Calculated properties

* clean Co(0001) surface, surface Co atom (bonded to H and 9 Co, and to Ge of the adsorbate; 0.1 Å above the adsorbate-free surface's top heavy atom; one of 2 alike) beside the adsorbed product of the step GeH4 → GeH3* + H*, adsorbed at a surface density of 1.19 × 10¹⁴ per cm²: r²SCAN ΔSCF on r²SCAN+rVV10 geometries (remark: its lab check passed, but had no case like this; the product may have lower forms; about the mean of a spin-split line) core-level Co 2p3/2 binding-energy shift (relative to the substrate's own line) -0.02 eV, initial-state part of the Co 2p3/2 shift (relative to the substrate's own line) -0.18 eV, final-state (screening) part of the Co 2p3/2 shift (relative to the substrate's own line) 0.16 eV